Relaxed structures from a DFT study of Hf(HCl)(NH2)CpCl adsorbed on Hf/N-terminated HfN(100)

They can include metastable forms and reference structures, such as a clean host or a free molecule. Learned potentials proposed many of the starting structures, and made any amorphous part.

A slab (C5Cl2H8Hf41N41), relaxed in rev-vdW-DF2 with the first 40 atoms held:
97
Lattice="10.1277 0 0 0 10.1277 0 0 0 27.5" pbc="T T F"
N 0.01 0 6
Hf 5.074 0 6
N 3.048 1.013 6
Hf 8.112 1.013 6
Hf 1.023 2.026 6
N 6.087 2.026 6
Hf 4.061 3.038 6
N 9.125 3.038 6
N 2.035 4.051 6
Hf 7.099 4.051 6
Hf 0.01 5.064 6
N 5.074 5.064 6
Hf 3.048 6.077 6
N 8.112 6.077 6
N 1.023 7.089 6
Hf 6.087 7.089 6
N 4.061 8.102 6
Hf 9.125 8.102 6
Hf 2.035 9.115 6
N 7.099 9.115 6
Hf 0.01 0 8.265
N 5.074 0 8.265
Hf 3.048 1.013 8.265
N 8.112 1.013 8.265
N 1.023 2.026 8.265
Hf 6.087 2.026 8.265
N 4.061 3.038 8.265
Hf 9.125 3.038 8.265
Hf 2.035 4.051 8.265
N 7.099 4.051 8.265
N 0.01 5.064 8.265
Hf 5.074 5.064 8.265
N 3.048 6.077 8.265
Hf 8.112 6.077 8.265
Hf 1.023 7.089 8.265
N 6.087 7.089 8.265
Hf 4.061 8.102 8.265
N 9.125 8.102 8.265
N 2.035 9.115 8.265
Hf 7.099 9.115 8.265
Hf 5.075 0.002 10.514
Hf 8.117 1.024 10.517
Hf 1.017 2.064 10.525
Hf 4.044 3.051 10.527
N 2.039 4.052 10.532
Hf 7.13 4.059 10.525
Hf 3.01 6.065 10.537
N 1.02 7.094 10.543
Hf 6.1 7.081 10.521
Hf 9.136 8.063 10.526
Hf 2.027 9.097 10.518
N 0.01 -0.001 10.558
N 3.04 1.011 10.564
N 6.083 2.038 10.557
N 9.125 3.038 10.556
Hf 0.015 5.065 10.626
N 5.076 5.064 10.563
N 8.111 6.071 10.572
N 4.061 8.095 10.559
N 7.11 9.111 10.562
Hf 0.007 0.002 12.69
Hf 3.051 1.011 12.704
Hf 6.081 2.022 12.698
Hf 5.068 5.064 12.703
Hf 4.071 8.109 12.699
Hf 7.09 9.123 12.7
N 5.073 0.002 12.843
N 8.1 0.994 12.796
N 1.026 1.992 12.793
N 4.074 3.032 12.837
Hf 9.113 3.004 12.809
Hf 2.045 4.039 12.81
N 7.076 4.044 12.793
N 3.081 6.1 12.825
Hf 8.085 6.085 12.829
Hf 1.045 7.101 12.84
N 6.074 7.093 12.817
N 9.112 8.123 12.794
N 2.04 9.132 12.81
N -0.001 5.058 13.038
H 1.865 4.016 14.757
N 0.815 7.165 15.049
H 0.024 7.771 15.296
Cl 8.977 2.874 15.354
Hf 0.356 5.016 15.413
Cl 8.068 6.104 15.44
H 1.624 7.518 15.566
H 2.861 3.494 16.822
H 2.889 6.177 16.953
C 2.037 4.122 17.148
C 2.046 5.539 17.211
H 0.436 2.641 17.598
C 0.765 3.674 17.561
C 0.776 5.964 17.693
C 10.105 4.812 17.892
H 0.46 6.99 17.855
H 9.072 4.799 18.23

A slab (C5Cl2H8Hf41N41), relaxed in rev-vdW-DF2 with the first 40 atoms held:
97
Lattice="10.1277 0 0 0 10.1277 0 0 0 27.5" pbc="T T F"
N 0.01 0 6
Hf 5.074 0 6
N 3.048 1.013 6
Hf 8.112 1.013 6
Hf 1.023 2.026 6
N 6.087 2.026 6
Hf 4.061 3.038 6
N 9.125 3.038 6
N 2.035 4.051 6
Hf 7.099 4.051 6
Hf 0.01 5.064 6
N 5.074 5.064 6
Hf 3.048 6.077 6
N 8.112 6.077 6
N 1.023 7.089 6
Hf 6.087 7.089 6
N 4.061 8.102 6
Hf 9.125 8.102 6
Hf 2.035 9.115 6
N 7.099 9.115 6
Hf 0.01 0 8.265
N 5.074 0 8.265
Hf 3.048 1.013 8.265
N 8.112 1.013 8.265
N 1.023 2.026 8.265
Hf 6.087 2.026 8.265
N 4.061 3.038 8.265
Hf 9.125 3.038 8.265
Hf 2.035 4.051 8.265
N 7.099 4.051 8.265
N 0.01 5.064 8.265
Hf 5.074 5.064 8.265
N 3.048 6.077 8.265
Hf 8.112 6.077 8.265
Hf 1.023 7.089 8.265
N 6.087 7.089 8.265
Hf 4.061 8.102 8.265
N 9.125 8.102 8.265
N 2.035 9.115 8.265
Hf 7.099 9.115 8.265
Hf 5.07 0.02 10.511
Hf 8.118 1.041 10.519
Hf 1.022 2.043 10.521
Hf 7.102 4.028 10.509
Hf 0.016 5.032 10.518
Hf 3.055 6.042 10.535
Hf 6.073 7.068 10.507
Hf 9.132 8.101 10.517
Hf 2.04 9.123 10.526
N 0.013 0.009 10.566
N 3.044 1.022 10.586
N 6.084 2.032 10.578
N 9.127 3.037 10.563
N 2.03 4.045 10.572
N 5.086 5.063 10.552
N 8.116 6.069 10.56
N 1.026 7.079 10.562
N 4.062 8.101 10.557
N 7.096 9.115 10.557
Hf 4.059 3.054 10.651
N 7.126 4.044 12.697
Hf 8.129 6.087 12.692
Hf 1.023 7.097 12.704
Hf 4.058 8.094 12.696
Hf 7.109 9.095 12.686
Hf 0.004 10.113 12.707
Hf 3.049 0.989 12.772
N 8.114 0.993 12.808
N 0.998 1.996 12.757
Hf 6.097 1.997 12.789
Hf 1.999 4.055 12.841
Hf 5.121 5.101 12.836
N 10.119 5.073 12.785
N 3.047 6.098 12.834
N 6.097 7.11 12.796
N 9.125 8.095 12.85
N 5.082 10.105 12.785
Hf 9.093 3.033 12.921
N 2.039 9.111 12.853
N 4.061 3.048 12.987
H 8.707 3.11 14.801
H 6.33 0.953 14.913
H 3.726 0.117 15.041
H 6.675 4.426 14.993
N 5.72 4.804 14.974
Hf 4.1 3.363 15.298
Cl 1.588 3.66 15.321
C 5.53 1.419 15.509
C 4.163 0.941 15.616
H 5.633 5.524 15.698
C 5.797 2.19 16.687
C 3.63 1.438 16.842
H 6.739 2.688 16.904
Cl 3.702 5.185 17.011
H 2.616 1.28 17.203
C 4.635 2.191 17.492
H 4.509 2.744 18.418

A slab (C5Cl2H8Hf41N41), relaxed in rev-vdW-DF2 with the first 40 atoms held:
97
Lattice="10.1277 0 0 0 10.1277 0 0 0 27.5" pbc="T T F"
N 0.01 0 6
Hf 5.074 0 6
N 3.048 1.013 6
Hf 8.112 1.013 6
Hf 1.023 2.026 6
N 6.087 2.026 6
Hf 4.061 3.038 6
N 9.125 3.038 6
N 2.035 4.051 6
Hf 7.099 4.051 6
Hf 0.01 5.064 6
N 5.074 5.064 6
Hf 3.048 6.077 6
N 8.112 6.077 6
N 1.023 7.089 6
Hf 6.087 7.089 6
N 4.061 8.102 6
Hf 9.125 8.102 6
Hf 2.035 9.115 6
N 7.099 9.115 6
Hf 0.01 0 8.265
N 5.074 0 8.265
Hf 3.048 1.013 8.265
N 8.112 1.013 8.265
N 1.023 2.026 8.265
Hf 6.087 2.026 8.265
N 4.061 3.038 8.265
Hf 9.125 3.038 8.265
Hf 2.035 4.051 8.265
N 7.099 4.051 8.265
N 0.01 5.064 8.265
Hf 5.074 5.064 8.265
N 3.048 6.077 8.265
Hf 8.112 6.077 8.265
Hf 1.023 7.089 8.265
N 6.087 7.089 8.265
Hf 4.061 8.102 8.265
N 9.125 8.102 8.265
N 2.035 9.115 8.265
Hf 7.099 9.115 8.265
Hf 8.11 1.012 10.526
Hf 1.026 2.025 10.532
Hf 4.061 3.05 10.541
N 2.041 4.058 10.544
Hf 7.092 4.059 10.526
Hf 0.019 5.061 10.53
Hf 3.07 6.093 10.542
Hf 6.057 7.096 10.535
Hf 9.123 8.102 10.528
Hf 2.059 9.101 10.53
Hf 5.061 10.106 10.531
N 3.051 1.014 10.559
N 6.082 2.021 10.56
N 9.121 3.04 10.555
N 5.075 5.066 10.564
N 8.107 6.079 10.56
N 1.026 7.09 10.555
N 4.06 8.101 10.556
N 7.095 9.112 10.564
N 0.017 10.122 10.558
Hf 0.007 0.002 12.709
Hf 3.045 1.012 12.712
Hf 6.09 2.025 12.707
Hf 9.128 3.036 12.71
Hf 2.022 4.053 12.708
Hf 8.119 6.077 12.708
Hf 1.014 7.089 12.708
Hf 7.105 9.114 12.718
N 5.078 0.007 12.829
N 4.063 3.032 12.847
N 7.113 4.046 12.813
N 0.01 5.064 12.847
Hf 5.091 5.061 12.772
N 3.045 6.071 12.811
N 6.097 7.093 12.818
N 2.024 9.12 12.82
N 8.108 1.015 12.851
N 1.021 2.017 12.856
Hf 4.06 8.108 12.919
N 9.124 8.104 12.852
H 3.972 8.054 14.843
H 2.94 3.806 14.92
H 2.496 6.494 15.2
Cl 5.617 4.888 15.549
C 2.39 4.306 15.729
C 2.172 5.71 15.891
C 2.031 3.659 16.94
H 2.114 2.591 17.135
C 1.679 5.915 17.209
Hf 4.017 5.166 17.363
H 1.429 6.878 17.648
C 1.599 4.651 17.856
Cl 4.695 7.125 18.481
N 4.492 3.702 18.657
H 3.999 2.861 18.948
H 1.275 4.477 18.879
H 5.39 3.736 19.147

A slab (C5Cl2H8Hf41N41), relaxed in rev-vdW-DF2 with the first 40 atoms held:
97
Lattice="10.1277 0 0 0 10.1277 0 0 0 27.5" pbc="T T F"
N 0.01 0 6
Hf 5.074 0 6
N 3.048 1.013 6
Hf 8.112 1.013 6
Hf 1.023 2.026 6
N 6.087 2.026 6
Hf 4.061 3.038 6
N 9.125 3.038 6
N 2.035 4.051 6
Hf 7.099 4.051 6
Hf 0.01 5.064 6
N 5.074 5.064 6
Hf 3.048 6.077 6
N 8.112 6.077 6
N 1.023 7.089 6
Hf 6.087 7.089 6
N 4.061 8.102 6
Hf 9.125 8.102 6
Hf 2.035 9.115 6
N 7.099 9.115 6
Hf 0.01 0 8.265
N 5.074 0 8.265
Hf 3.048 1.013 8.265
N 8.112 1.013 8.265
N 1.023 2.026 8.265
Hf 6.087 2.026 8.265
N 4.061 3.038 8.265
Hf 9.125 3.038 8.265
Hf 2.035 4.051 8.265
N 7.099 4.051 8.265
N 0.01 5.064 8.265
Hf 5.074 5.064 8.265
N 3.048 6.077 8.265
Hf 8.112 6.077 8.265
Hf 1.023 7.089 8.265
N 6.087 7.089 8.265
Hf 4.061 8.102 8.265
N 9.125 8.102 8.265
N 2.035 9.115 8.265
Hf 7.099 9.115 8.265
N 3.052 1.006 10.549
Hf 8.077 1 10.521
Hf 1.034 2.016 10.53
Hf 4.069 3.006 10.535
Hf 7.089 4.039 10.513
Hf 0.009 5.065 10.515
Hf 3.052 6.09 10.513
Hf 6.079 7.128 10.519
Hf 9.108 8.114 10.524
Hf 2.064 9.121 10.535
N 0.004 0.001 10.558
Hf 5.075 -0.001 10.644
N 6.085 2.029 10.555
N 9.123 3.03 10.561
N 2.04 4.054 10.555
N 5.074 5.066 10.559
N 8.1 6.078 10.566
N 1.021 7.097 10.556
N 4.062 8.099 10.554
N 7.099 9.117 10.551
Hf 9.124 3.042 12.701
Hf 2.029 4.063 12.694
Hf 5.071 5.069 12.696
Hf 8.114 6.075 12.703
Hf 1.01 7.088 12.699
Hf 0 10.121 12.696
Hf 3.026 1.023 12.761
N 8.133 1.016 12.77
N 1.005 2.029 12.83
Hf 6.107 2.062 12.813
N 4.05 3.061 12.836
N 7.108 4.077 12.787
N 0.006 5.066 12.842
N 3.033 6.056 12.786
N 6.101 7.069 12.771
Hf 4.044 8.062 12.811
N 9.128 8.1 12.839
N 2.011 9.106 12.837
Hf 7.102 9.111 12.829
N 5.048 0.012 13.058
H 2.064 1.519 14.765
H 6.816 9.257 14.784
Cl 6.579 2.144 15.333
Cl 4.264 7.625 15.332
C 2.791 1.145 15.502
Hf 5.142 10.091 15.461
H 2.03 9.21 15.911
H 3.984 2.982 15.959
C 3.672 1.982 16.245
C 2.64 10.053 16.221
H 7.183 9.069 16.969
N 6.276 9.522 17.073
C 3.442 -0.001 17.376
C 4.08 1.274 17.391
H 4.783 1.635 18.137
H 3.568 9.334 18.108
H 6.07 9.622 18.065

A slab (C5Cl2H8Hf41N41), relaxed in rev-vdW-DF2 with the first 40 atoms held:
97
Lattice="10.1277 0 0 0 10.1277 0 0 0 27.5" pbc="T T F"
N 0.01 0 6
Hf 5.074 0 6
N 3.048 1.013 6
Hf 8.112 1.013 6
Hf 1.023 2.026 6
N 6.087 2.026 6
Hf 4.061 3.038 6
N 9.125 3.038 6
N 2.035 4.051 6
Hf 7.099 4.051 6
Hf 0.01 5.064 6
N 5.074 5.064 6
Hf 3.048 6.077 6
N 8.112 6.077 6
N 1.023 7.089 6
Hf 6.087 7.089 6
N 4.061 8.102 6
Hf 9.125 8.102 6
Hf 2.035 9.115 6
N 7.099 9.115 6
Hf 0.01 0 8.265
N 5.074 0 8.265
Hf 3.048 1.013 8.265
N 8.112 1.013 8.265
N 1.023 2.026 8.265
Hf 6.087 2.026 8.265
N 4.061 3.038 8.265
Hf 9.125 3.038 8.265
Hf 2.035 4.051 8.265
N 7.099 4.051 8.265
N 0.01 5.064 8.265
Hf 5.074 5.064 8.265
N 3.048 6.077 8.265
Hf 8.112 6.077 8.265
Hf 1.023 7.089 8.265
N 6.087 7.089 8.265
Hf 4.061 8.102 8.265
N 9.125 8.102 8.265
N 2.035 9.115 8.265
Hf 7.099 9.115 8.265
Hf 8.121 1.007 10.526
Hf 1.036 1.996 10.538
Hf 4.049 3.022 10.53
Hf 7.097 4.051 10.517
Hf 0.017 5.078 10.523
Hf 3.036 6.107 10.521
Hf 6.074 7.095 10.512
N 4.062 8.102 10.543
Hf 9.157 8.107 10.535
N 0.009 10.125 10.534
Hf 5.034 10.125 10.526
N 3.045 1.015 10.552
N 6.084 2.017 10.564
N 9.132 3.041 10.552
N 2.035 4.052 10.56
N 5.062 5.064 10.559
N 8.111 6.084 10.559
N 1.026 7.089 10.567
Hf 2.036 9.117 10.625
N 7.096 9.116 10.553
Hf 10.12 0.007 12.744
Hf 6.082 2.032 12.708
Hf 9.117 3.053 12.69
Hf 2.037 4.053 12.7
Hf 5.074 5.061 12.698
Hf 8.107 6.076 12.701
Hf 7.085 9.107 12.688
N 5.09 0.009 12.798
Hf 3.05 1.013 12.831
N 8.091 1.021 12.811
N 1.006 2.046 12.816
N 4.063 3.049 12.841
N 7.096 4.053 12.844
N 0.004 5.053 12.821
N 3.054 6.053 12.785
Hf 1.015 7.074 12.829
N 6.1 7.08 12.787
Hf 4.08 8.089 12.788
N 9.102 8.096 12.834
N 2.022 9.116 13.056
H 9.087 0.494 14.637
H 3.007 0.801 14.859
Cl 4.271 8.011 15.3
C 9.859 0.336 15.408
H 0.85 2.282 15.414
Cl 1.131 6.956 15.444
Hf 2.04 9.404 15.61
C 0.566 1.371 15.934
H 9.14 8.551 16.317
C 9.731 9.457 16.408
C 0.965 0.985 17.222
H 4.068 9.116 17.422
N 3.12 9.486 17.361
C 0.374 9.846 17.517
H 1.632 1.552 17.863
H 2.879 9.908 18.253
H 0.509 9.27 18.428

A slab (C5Cl2H8Hf41N41), relaxed in rev-vdW-DF2 with the first 40 atoms held:
97
Lattice="10.1277 0 0 0 10.1277 0 0 0 27.5" pbc="T T F"
N 0.01 0 6
Hf 5.074 0 6
N 3.048 1.013 6
Hf 8.112 1.013 6
Hf 1.023 2.026 6
N 6.087 2.026 6
Hf 4.061 3.038 6
N 9.125 3.038 6
N 2.035 4.051 6
Hf 7.099 4.051 6
Hf 0.01 5.064 6
N 5.074 5.064 6
Hf 3.048 6.077 6
N 8.112 6.077 6
N 1.023 7.089 6
Hf 6.087 7.089 6
N 4.061 8.102 6
Hf 9.125 8.102 6
Hf 2.035 9.115 6
N 7.099 9.115 6
Hf 0.01 0 8.265
N 5.074 0 8.265
Hf 3.048 1.013 8.265
N 8.112 1.013 8.265
N 1.023 2.026 8.265
Hf 6.087 2.026 8.265
N 4.061 3.038 8.265
Hf 9.125 3.038 8.265
Hf 2.035 4.051 8.265
N 7.099 4.051 8.265
N 0.01 5.064 8.265
Hf 5.074 5.064 8.265
N 3.048 6.077 8.265
Hf 8.112 6.077 8.265
Hf 1.023 7.089 8.265
N 6.087 7.089 8.265
Hf 4.061 8.102 8.265
N 9.125 8.102 8.265
N 2.035 9.115 8.265
Hf 7.099 9.115 8.265
Hf 5.064 0.034 10.506
Hf 8.095 1.045 10.52
Hf 1.044 2.05 10.52
Hf 4.076 3.038 10.47
Hf 10.123 5.034 10.537
Hf 3.05 6.047 10.511
Hf 6.089 7.058 10.527
Hf 9.108 8.068 10.52
Hf 2.047 9.149 10.507
N 3.052 1.02 10.62
N 6.093 2.024 10.605
N 9.127 3.03 10.559
N 2.039 4.061 10.613
Hf 7.092 4.055 10.628
N 5.072 5.071 10.594
N 8.108 6.063 10.552
N 1.027 7.091 10.582
N 4.061 8.102 10.583
N 7.09 9.121 10.572
N 0.001 10.125 10.574
N 4.124 3.068 12.557
N 0.965 1.984 12.735
Hf 1.008 7.084 12.703
Hf 4.052 8.132 12.704
Hf 7.118 9.097 12.695
Hf 0.012 10.106 12.694
N 5.095 10.055 12.749
N 8.093 1 12.803
Hf 9.164 3.022 12.828
N 7.083 4.021 12.824
N 0.064 5.053 12.818
Hf 8.112 6.132 12.815
N 3.012 6.163 12.767
N 6.046 7.111 12.798
N 9.143 8.137 12.824
N 2.043 9.144 12.828
Hf 3.068 1.119 12.919
Hf 2.12 3.992 12.912
Hf 4.953 5.069 12.934
Hf 5.956 1.963 12.975
C 4.226 1.811 14.887
C 2.981 2.661 14.864
C 3.411 4.089 14.916
Hf 7.114 4.195 14.908
N 8.925 2.955 15.092
C 4.886 4.163 15.249
C 5.422 2.679 15.291
H 8.846 1.998 15.45
H 4.162 0.881 15.478
H 2.148 2.354 15.518
H 2.784 4.788 15.495
Cl 8.265 6.392 15.519
H 9.681 3.41 15.615
H 5.042 4.721 16.202
H 5.794 2.348 16.281
H 7.886 5.399 17.549
Cl 7.332 4.301 18.006
